OFR2 run on AgLuFr2I3Br3 (Fmm2) finished: CBM effective mass = 0.26 m0
HSE06 run on Ba2CrVSO5 (I4mm) (remark: not the ground state; doubtful) finished: CBM effective mass = 0.94 m0
HSE06 run on IrKS2 (P-3m1) finished: CBM effective mass = 0.43 m0
BEEF-vdW run on Al4InPSb4 (I-4) finished: CBM effective mass = 0.08 m0
PBEsol+D3(BJ) run on SrH2PbO2BrCl (Cm) finished: CBM effective mass = 0.61 m0
r2SCAN run on Cu2Mg2Ba3As4 (P-3m1) finished: CBM effective mass = 0.66 m0
SCAN+rVV10 run on GaLi2BTe4 (I-4) finished: CBM effective mass = 0.55 m0
r2SCAN run on AlLiSe2 (P-3m1) finished: CBM effective mass = 0.37 m0
PBEsol run on BiCo2Zr2Sb (P-4m2), 1/1 SL (remark: doubtful) finished: CBM effective mass = 1.61 m0
MS0 run on MoMgSrRaO6 (F-43m) finished: CBM effective mass = 1.12 m0
LDA run on KNaSeS (P3m1) finished: CBM effective mass = 0.27 m0
optPBE-vdW run on RbCs3S2 (P-4m2) finished: CBM effective mass = 0.34 m0